First-principles data

| Crystal | Space group | Functional | Remark | Result |
|---|---|---|---|---|
| MgIrB | P6222 | r2SCAN, for the best-conducting or the mean polarisation | above a zero of ε1 at 0.26 eV that is too damped to count | energy of the lowest plasmon for the best-conducting or the mean polarisation 19.88 eV |
| tetragonal O4Pb2Th | I4/mmm | a calculation of effective masses (r2SCAN on HSE06's structure, without spin-orbit coupling) | - | hole mass in the lightest direction 0.55 mₑ; hole mass in the heaviest direction 2.13 mₑ; holes' distance to the next band at their edge 1.08 eV; electrons' least distance to the next band, among the states near their edge 3.18 eV; holes' least distance to the next band, among the states near their edge 0.71 eV |